Computed values

formula; symmetry; system; theory; result
orthorhombic Pd2GeSi; Pmn21; +0.75% biaxial strain parallel to (001); rSCAN; DOS within ~0.2 eV of EF 0.232 states/eV per atom
rhombohedral Ru2BiTiO6; R3; -; PBE; V/N 12 Å³ per atom